First-principles data

| formula | symmetry | system | functional | remark | result |
|---|---|---|---|---|---|
| Ru(0001)-(2×2) with 0.25 ML of O in hcp sites | - | N atom (bonded to 2 C and Si; one of 3 alike) of intact adsorbed SiH(NMe2)3, surface concentration Γ = 0.99 nm⁻² | PBEsol ΔSCF on r²SCAN+rVV10 geometries | not checked against measurements; at best metastable, as a reacted form is lower | core-level N 1s binding-energy shift (relative to N bonded to 2 C and Si in gaseous SiH(NMe2)3, after adding the adsorbate-free surface's work function) 0.46 eV |
| zinc-blende-type AlN alloyed with Y at a cation fraction of 8.33% | - | fully relaxed, single Al$_{44}$Y$_{4}$N$_{48}$ SQS | LDA | not checked against measurements | energy relative to the wurtzite phase 57.6 meV per formula unit |
| wurtzite Ga$_{0.75}$Sc$_{0.25}$N alloyed with Lu at 2.08% of the cation sites | - | fully relaxed, single Ga$_{35}$Sc$_{12}$LuN$_{48}$ SQS | HSE | not checked against measurements | lattice constant a 3.284 Å; lattice constant c 5.209 Å |
| O vacancy with 2 La substituting for 2 neighboring Hf near the a-HfO$_{2}$/a-InGaZn$_{4}$O$_{7}$ interface | - | distance from interface 1 into the amorphous HfO$_{2}$: 0.2 Å | r²SCAN | one site in one model; shallow levels aren't counted | stable charge with the Fermi level at the VBM of amorphous InGaZn4O7 2 e; stable charge with the Fermi level at the CBM of amorphous InGaZn4O7 0.00 e |
| HF$_{2}$⁻-mediated Ga–As bond scission in the GaAs model cluster Ga(OH)$_{2}$(H$_{2}$O)-AsH$_{2}$ in water | - | 1 M etchant, 3 more waters treated explicitly, bond from the metal to the incoming group forms first | ωB97M-V/C-PCM//B3LYP-D4 | this method missed its lab check; the change with temperature is unreliable; the metal has fewer neighbors than in many solids, so may react far more easily than its film; the metal may hold too few waters; ωB97M-V's barriers on metals are below measured ones | log10 of the Eyring rate per bond in s⁻¹ (80 °C, 1 mol/L of etchant) -3.0 |
| Au | Fm-3m | Bi on Au's site at the coherent twin boundary on (111) | r²SCAN (VASP) | this method missed its lab check | change in the fault energy per 1% of sites (estimated for a dilute random solution) -1.4 mJ/m² |
| a-InGaZnO (In:Ga:Zn = 2:2:1) | - | 98 O atoms, sample 4, generated by quenching, no defect introduced | r²SCAN | not checked against measurements; a learned potential made the glass | mean initial-state O 1s binding-energy shift (of the 4 bonded to 3 In, relative to the mean of all) -0.37 eV; mean initial-state O 1s binding-energy shift (of the 5 bonded to 3 In and 1 Ga, relative to the mean of all) 0.18 eV; mean initial-state O 1s binding-energy shift (of the 4 bonded to 4 In, relative to the mean of all) 0.00 eV; mean initial-state O 1s binding-energy shift (of the 13 bonded to 1 In and 2 Ga, relative to the mean of all) 0.23 eV; mean initial-state O 1s binding-energy shift (of the 4 bonded to 1 In, 2 Ga and 1 Zn, relative to the mean of all) 0.19 eV; mean initial-state O 1s binding-energy shift (of the 11 bonded to 1 In, 1 Ga and 1 Zn, relative to the mean of all) -0.14 eV |
| o-hafnium oxide | Pca2$_{1}$ | point defect C$_{Hf}$ | r²SCAN with HSE06 band edges | a charge may not be stable | zero phonon line (hole capture at charge -3) 4.77 eV; relaxation energy (hole capture at charge -3) 1.38 eV; mean phonon energy (hole capture at charge -3) 80 meV; classical barrier to nonradiative capture (hole capture at charge -3) 2.07 eV; emission width at 300 K (hole capture at charge -3) 0.82 eV |
| single Pb atom on a freestanding 1L graphene sheet with no defects | - | - | r²SCAN+rVV10 | not checked against measurements | barrier to pass through the sheet from where it lands 13.05 eV |
| adsorbed CH$_{4}$ on Al-terminated Al$_{3}$Ta(110) | - | - | rev-vdW-DF2 | - | zero-point energy change on adsorption 0.02 eV; net Bader charge on the adsorbate -0.04 e; work function change on adsorption (one adsorbate per 1.4 nm²) -0.02 eV; highest harmonic wavenumber of the adsorbate 3053 cm-1 |
| chd adsorbed on Al-terminated γ-TiAl(110) | - | chd: 1,3-cyclohexadiene | optB88-vdW//rev-vdW-DF2 | the same calculation in rev-vdW-DF2 missed its lab check | adsorption energy (negative if bound) -0.69 eV; formation energy (against CH4(g) and H2(g)) 5.81 eV |
| CaMgSi$_{2}$O$_{6}$ in the amorphous state | - | reaction Mg-O + H2O → Mg-OH + H-O of one molecule with one Mg-O bond, at one 2.02 Å bond picked for a low transition state and for a low product, with the attacked Mg bonded to 5 O, and the leaving O to 1 Si, 1 Mg and 1 Ca at angles of 88° and 118° to the bond, at the transition state | r²SCAN+rVV10 | a learned potential made the glass; other bonds change too; the attacked bond doesn't fully break | Bader charge of the attacked Mg 1.70 e; Bader charge of the leaving O -1.55 e; Bader charge of the molecule's O -1.42 e; Bader charge of the transferred H 0.64 e |
| H interstitial near the amorphous HfO$_{2}$/amorphous InGa$_{3}$Zn$_{2}$O$_{8}$ interface | - | depth of 1.2 Å in amorphous InGa$_{3}$Zn$_{2}$O$_{8}$ from interface 2, 1 O neighbor(s) in charge state +1, 2 Zn neighbor(s) in charge state -1 | HSE | one site in one model | net spin moment (charge state -1) 0.00 μB; length of the H atom's shortest bond, to Zn (charge state -1) 1.607 Å; intrinsic atomic orbital (IAO) charge of the H atom (charge state -1) -0.56 e |
| 3C-SiC | F-43m | Cu on Si's site | r²SCAN with HSE06 band edges | this method missed its lab check on levels | zero phonon line (hole capture at charge -1) 1.59 eV; relaxation energy (hole capture at charge -1) 0.23 eV; mean phonon energy (hole capture at charge -1) 77 meV; lower bound on the Huang Rhys factor (hole capture at charge -1) 3.0; classical barrier to nonradiative capture (hole capture at charge -1) 1.98 eV; emission width at 300 K (hole capture at charge -1) 0.33 eV |
| gas-phase ion-pair formation e⁻ + ZnEt(nBu) → ZnEt⁻ + nBu⁺ (rearranged) + e⁻ | - | - | r²SCAN-D4//ωB97X-D3(BJ) | not checked against measurements | thermochemical threshold energy at 0 K 9.05 eV |
| gaseous RhCl(CO)2⁻ | - | doublet, anion of: dicarbonylchlororhodium | ωB97X-D3(BJ) | - | Rh-Cl distance 2.392 Å; Rh-C distance (center to ligand) 1.844 Å; C-Rh-C angle 93 degrees; smallest C-Rh-Cl angle 129 degrees; largest C-Rh-Cl angle 139 degrees |
| isolated neutral Ti–Rh atom pair | - | lowest state found, referenced to the free atoms | scalar-relativistic r²SCAN | not checked against measurements; r2SCAN's free Ti atom has a configuration that isn't the lowest in CCSD(T) | interaction energy (1.5 Å apart) 1.961 eV; interaction energy (1.6 Å apart) -1.422 eV; interaction energy (1.8 Å apart) -4.156 eV |
| diamond cubic silicon | - | C$_{i}$-C$_{i}$, charge -1, spin 1/2, about Cs symmetry, nucleus: C with 3 Si at 1.79 to 1.86 Å, part of the defect and with the most spin | r²SCAN on HSE06 geometries | - | net spin on the atom (in its Voronoi cell) 0.575 electrons |
| gas-phase reaction Ga(OtBu)3 + H2O → Ga(OH)(OtBu)2 + tBuOH | - | - | transition-state theory on r²SCAN-D4//PBE0-D3(BJ) | not checked against measurements; the saddle lies below the separated products; the reactants first form a complex; the barrier from the reactants' complex may be much higher; at the collision or kT/h limit | log10 of the rate per molecule in s⁻¹ under 100 Pa of the co-reactant (200 °C) 7.0 |
| loss of one H atom from adsorbed CH$_{3}$C(CH$_{2}$)N to the Mo(321) surface, leaving CH$_{3}$C(CH)N* and H* | - | - | harmonic transition-state theory on optB88-vdW//rev-vdW-DF2 | the same calculation in rev-vdW-DF2 missed its lab check on barriers | log10 of the forward rate constant in s⁻¹ (200 °C) 9.3; log10 of the forward rate constant in s⁻¹ (300 °C) 10.1; log10 of the forward rate constant in s⁻¹ (400 °C) 10.6; log10 of the backward rate constant in s⁻¹ (300 °C, per site at unit coverages) 3.4 |
| the reaction CH2N* → CH2* + N* on Si-terminated C49-TiSi2(021) (axes a < c < b) | - | - | RPBE//rev-vdW-DF2 | - | activation barrier from the adsorbed reactant 0.87 eV |
| aqueous cleavage of the Si-H bond of Si(OSiH3)(SiH3)(OH)-H (a cluster model of silicon with oxygen) by OH⁻ | - | 1 M etchant, 3 more waters treated explicitly, associative channel | PBE0-D3(BJ)/SMD//B3LYP-D4 | this method missed its lab check | Gibbs energy barrier at 25 °C (largest rise from the reactants or any minimum reached first) 44.9 kJ/mol; log10 of the Eyring rate per bond in s⁻¹ (25 °C, 1 mol/L of etchant) 4.9 |
| low-density amorphous InGaZnO$_{4}$ (4.75 g/cm³) | - | In atom (bonded to 5 O; 3.89 Å from the defect) at an O vacancy holding two H (charge 0; as two H on metals; the missing O was bonded to 2 In and 1 Ga; nearest metals Ga at 1.7 Å, In at 2.0 Å, In at 2.4 Å, Ga at 3.3 Å and Zn at 3.8 Å) | LAK on r²SCAN geometries | such values missed their lab check, which had only other elements; a learned potential made the glass | quadrupole coupling C_Q of ¹¹⁵In 224 MHz |
| Cu(111) with adsorbed CH$_{3}$CH(CH$_{3}$)NC(CH$_{3}$)NC(CH$_{3}$)CH$_{3}$ | - | - | rev-vdW-DF2 | this method missed its lab check | adsorption energy (negative if bound) -1.03 eV; formation energy (against CH4(g), NH3(g) and H2(g)) 6.87 eV |
| hydroxylated bixbyite Y$_{2}$O$_{3}$(111) with 3.1 bridging OH/nm² | - | reaction O-H* + HfCl4 → O-HfCl3* + HCl (first ligand exchange), cell cross-section 1.94 nm² parallel to the surface | rev-vdW-DF2//r²SCAN+rVV10 | not checked against measurements | adsorption energy before reaction (negative if bound) -3.12 eV |
| [Mn(H$_{2}$O)$_{6}$]²⁺ dissolved in water | - | spin-5/2 octahedral complex | ωB97M-V/SMD//B3LYP-D4 with no outer waters | - | Wiberg bond order from Mn to water 0.15 |
| unsupported (010) nanosheet comprising 4 cationic layers of orthorhombic Pca21-ZrO$_{2}$ | - | P ∥ c, 2 × (O → 2 F) per face, 27 Å² cell | r²SCAN+rVV10 | not checked against measurements; it may have no barrier to the lower form; only metastable | mean bond length of F bound to 2 cations (at the face with the lower vacuum level) 2.14 Å; mean Bader charge of F bound to 2 cations (at the face with the lower vacuum level) -0.75 e; mean bond length of O bound to 4 cations (at the face with the lower vacuum level) 2.21 Å; mean Bader charge of O bound to 4 cations (at the face with the lower vacuum level) -1.33 e |
| zinc-blende GaAs | F-43m | interstitial C, charge +1, spin 1/2, about C2v symmetry, nucleus: Ga with 4 As at 2.44 to 2.45 Å, 6.21 Å from the atom with the most spin, mean of 2 alike | PBEsol on HSE06 geometries | - | net spin on the atom (in its Voronoi cell) 0.002 electrons |
| O vacancy near the SiO$_{2}$/strained-Si$_{0.75}$Ge$_{0.25}$(001) interface, strain set by Si | - | 0.9 Å into the Si0.75Ge0.25 from interface 1, total charge 0, reaction: Si-Si + HF → Si-F + H-Si | HISS | one path at one site in one model; the reactants have a lower arrangement; not checked against measurements | forward barrier 0.88 eV; reaction energy (final less initial state) -1.79 eV |
| cubic diamond (carbon) | - | point defect Ba$_{C}$, neutral defects at 1e20 cm⁻³ | r²SCAN + T-matrix and Boltzmann transport | this method missed its lab check | lattice thermal conductivity at 200 K 514 W/(m K); lattice thermal conductivity at 400 K 334 W/(m K); lattice thermal conductivity at 600 K 309 W/(m K) |
| gaseous MoO2Cl2(py) | - | name: dichlorodioxo(pyridine)molybdenum | ωB97M-V without VV10//ωB97X-D3(BJ) | - | dipole moment 7.69 D |
| polar orthorhombic (Pca21) ZrO$_{2}$ with Mn on 9.38% of the cation sites and compensating vacancies on 4.69% of the O sites | - | zero stress, one Zr$_{29}$Mn$_{3}$O$_{61}$ SQS supercell, best unconstrained minimum-energy path found for switching 32 f.u. | GGA-PBEsol | not checked against measurements; a more distorted form of the stress-free polar phase is lower; its saddle is one of uniform reversal | switching barrier 10.7 meV per formula unit |